Calculated properties

an O vacancy with added 2 H near the interface of amorphous SiO2 on amorphous InGaZnO4 (model 2), 5.7 Å into the amorphous SiO2 from interface 1 by HISS (remark: one site in one model; the passivant doesn't stay bonded at the defect; includes a wider rearrangement of the stack; its depth differs with its charge; the same calculation in HSE06 missed its lab check) -> trap energy E_T − E_V for the +4/0 transition, with respect to the a-InGaZnO4 valence band 2.09 eV
missing O atom with 2 H atoms added, near the boundary of amorphous Al2O3 on amorphous InGaZnO4, 1.2 angstroms inside the Al2O3 (amorphous) from interface 1 by TASK (remark: one site in one model; a metastable level in HSE06; the passivant doesn't stay bonded at the defect; includes a wider rearrangement of the stack; an unsure charge correction; its depth differs with its charge; the same calculation in HSE06 missed its lab check) -> trap energy E_T − E_V for the +4/+3 transition, with respect to the a-InGaZnO4 valence band 2.45 eV